Calculated properties

Formula, System, Functional, Remark, Gibbs free energy increase at 25 °C between the two points that define the ωB97M-V barrier [kJ/mol]
the aqueous cleavage of the Si-O bond of Si(OH)F2-OSiH3 (a cluster model of SiO2) by acid hydrolysis with H3O⁺, "no further explicit waters, etchant at 1 mol/L, associative path", B3LYP-D4/C-PCM, this method missed its lab check; with so few waters the barrier may be far off, 99.3
NH3-mediated Si–O bond scission in the SiO2 model cluster SiF3-OSiH3 in water, "3 further explicit waters, etchant at 1 mol/L, associative path", B3LYP-D4/C-PCM, this method missed its lab check; another of the molecules may react from a side branch more easily, 35.7
breaking of the Si–C bond in SiF3-CH2SiH3 (model cluster for SiC or SiCO) by aqueous H3PO4, "3 further explicit waters, etchant at 1 mol/L, associative path", B3LYP-D4/C-PCM, this method missed its lab check, 167.1
cleavage of the In-O bond in In(OH)2(H2O)-OSi(OH)3 (a model cluster for In silicate) by aqueous HCl, "3 further explicit waters, etchant at 1 mol/L, its parts already together, a path on which the metal first binds the new group", B3LYP-D4/C-PCM, "this method missed its lab check; the metal has fewer neighbors than in many solids, so may react far more easily than its film; the metal may hold too few waters; ωB97M-V's barriers on metals are below measured ones; forms with a further bridge, which can be much lower, were left out", 24.1
the aqueous cleavage of the Si-F bond of Si(OH)3-F by acid hydrolysis with H3O⁺, "no further explicit waters, etchant at 1 mol/L, associative path", B3LYP-D4/C-PCM, this method missed its lab check; with so few waters the barrier may be far off, 146.2
aqueous cleavage of the Ge-O bond of Ge(GeH3)3-OH (a cluster model of germanium) by water, "3 further explicit waters, in pure water, associative path", B3LYP-D4/C-PCM, this method missed its lab check, 100.7
F⁻-induced Si–Ge bond scission in the SiGe model cluster Si(GeH3)(SiH3)(OH)-GeH3 in water, "3 further explicit waters, etchant at 1 mol/L, associative path", B3LYP-D4/C-PCM, this method missed its lab check; ωB97M-V's barriers for Ge and SiGe are far above those from measured etch rates, 52.0
aqueous-phase reaction of HF2⁻ with SiF3-SiH2SiH3 (Si cluster model) that breaks the Si-Si bond, "3 further explicit waters, etchant at 1 mol/L, associative path", B3LYP-D4/C-PCM, this method missed its lab check, 73.2
water attack on cluster-modeled SiO2 (Si(OH)2F-OSiH3) with Si-O bond rupture in aqueous solution, "1 further explicit water, in pure water, associative path", B3LYP-D4/C-PCM, this method missed its lab check, 85.6
the aqueous cleavage of the Si-Si bond of SiH(SiH3)F-SiH3 (a cluster model of silicon) by OH⁻ with N(CH3)4⁺, "3 further explicit waters, etchant at 1 mol/L, its parts already together, associative path", B3LYP-D4/C-PCM, this method missed its lab check, 38.5
the aqueous cleavage of the Si-N bond of SiF3-NHSiH3 (a cluster model of silicon nitride) by HF, "1 further explicit water, etchant at 1 mol/L, associative path", B3LYP-D4/C-PCM, "this method missed its lab check; rough, as its top isn't a saddle; ωB97M-V's Si-N barriers are far below those from measured etch rates", 55.0
breaking of the silicon–silicon bond in Si(OH)3-Si(SiH3)2GeH3 (a molecular model of SiGe) by the OH⁻ ion in water, "3 further explicit waters, etchant at 1 mol/L, associative path", B3LYP-D4/C-PCM, this method missed its lab check, 68.4
aqueous oxidation of the Si-P bond of Si(OH)3-PH2 (a cluster model of phosphorus-doped silicon) by HO2⁻, "3 further explicit waters, etchant at 1 mol/L, multistep oxidation", B3LYP-D4/C-PCM, this method missed its lab check, 48.2
Si–N bond cleavage in Si(CH2SiH3)(OH)2-NHSiH3 (SiCN cluster model) by OH⁻ and N(CH3)4⁺ in aqueous solution, "3 further explicit waters, etchant at 1 mol/L, its parts already together, associative path", B3LYP-D4/C-PCM, this method missed its lab check; ωB97M-V's Si-N barriers are far below those from measured etch rates, 86.9
the aqueous cleavage of the Si-O bond of SiF3-OSiH3 (a cluster model of SiO2) by OH⁻, "2 further explicit waters, etchant at 1 mol/L, associative path", B3LYP-D4/C-PCM, this method missed its lab check, 72.7
the aqueous oxidation of the Si-Si bond of Si(OH)3-SiH2OH (a cluster model of silicon) by H2O2, "3 further explicit waters, etchant at 1 mol/L, multistep oxidation", B3LYP-D4/C-PCM, this method missed its lab check, 80.4
the aqueous cleavage of the Sn-O bond of Sn(OH)3-OSn(OH)2CH3 (a cluster model of a tin-oxo resist) by OH⁻, "3 further explicit waters, etchant at 1 mol/L, hydrolysis", B3LYP-D4/C-PCM, "this method missed its lab check; the metal has fewer neighbors than in many solids, so may react far more easily than its film; the metal may hold too few waters; ωB97M-V's barriers on metals are below measured ones; forms with a further bridge, which can be much lower, were left out", 36.0
wet chemical oxidation of the Ge-Si bond in SiGe (cluster model Ge(SiH3)2(OH)-SiH3) by aqueous H2SO5, "3 further explicit waters, etchant at 1 mol/L, its parts already together, one-step oxidation", B3LYP-D4/C-PCM, this method missed its lab check; ωB97M-V's barriers for Ge and SiGe are far above those from measured etch rates, 63.1
aqueous cleavage of the Si-O bond of Si(C(CH3)3)(CH3)2-OSiH3 (a cluster model of a silylated oxide or low-k film) by HF, "3 further explicit waters, etchant at 1 mol/L, direct path with no adduct", B3LYP-D4/C-PCM, this method missed its lab check, 136.1
splitting of the germanium–hydrogen bond of Ge(GeH3)(SiH3)2–H (a cluster mimicking SiGe) by the HF2⁻ anion in water, "3 further explicit waters, etchant at 1 mol/L, direct path with no adduct", B3LYP-D4/C-PCM, this method missed its lab check; ωB97M-V's barriers for Ge and SiGe are far above those from measured etch rates, 140.6
Si–N bond cleavage by aqueous HF2⁻ in the silicon nitride cluster model Si(OH)3-NHSiH3, "4 further explicit waters, etchant at 1 mol/L, associative path", B3LYP-D4/C-PCM, this method missed its lab check; ωB97M-V's Si-N barriers are far below those from measured etch rates, 52.5
the aqueous cleavage of the Ga-As bond of Ga(OH)2(H2O)-AsH2 (a cluster model of GaAs) by HF, "4 further explicit waters, etchant at 1 mol/L, a path on which the metal first binds the new group", B3LYP-D4/C-PCM, "this method missed its lab check; the metal has fewer neighbors than in many solids, so may react far more easily than its film; the metal may hold too few waters; ωB97M-V's barriers on metals are below measured ones", 71.5
"the aqueous cleavage of the Si-C bond of Si(OH)-CH2 at a corner of the cage Si4(CH2)6, whose other corners bear H (a cluster model of SiC) by acid hydrolysis with H3O⁺", "3 further explicit waters, etchant at 1 mol/L, dissociative path", B3LYP-D4/C-PCM, "this method missed its lab check; probably too high, as the hydronium must stay beside the bond", 159.1
aqueous cleavage of the Si-O bond of the silicon oxynitride cluster model Si(NH2)2(OH)-OSiH3 by HF2⁻ with NH4⁺, "3 further explicit waters, etchant at 1 mol/L, its parts already together, associative path", B3LYP-D4/C-PCM, "this method missed its lab check; probably overstates the barrier, as another protonated group would leave first", 86.1